First-principles data

Compound & Space group & Functional & Remark & Result \\
\hline
GeSe2 & P63mc & optPBE-vdW & - & V/N 24.2 Å3/atom \\
LaFeCo2 & R-3m & SevenNet-0 (machine-learned potential) & without LO-TO splitting & highest-frequency Γ mode without LO–TO splitting 223 cm^-1 \\
RhB2 & Pmmn & PBEsol & without LO-TO splitting & highest-frequency Γ mode without LO–TO splitting 730 cm^-1 \\
Lu2Ge2O7 & C2/m & LAK & doubtful: it includes the strain energy of another functional's geometry & enthalpy of formation -2.86 eV atom⁻¹ \\
CaNb2Pt2 & I4/mmm & MS-B86bl & - & V/N 20.7 Å3/atom \\
ordered Na0.5Li0.5InO2 & I-4 & r²SCAN+D3(BJ) & - & theoretical band gap Eg 2.06 eV \\
TaRh5 & Cmmm & PBEsol & - & bulk modulus 287 GPa \\
Y2ZnIn3 & Cm & AM05 & - & theoretical band gap Eg 0.00 eV \\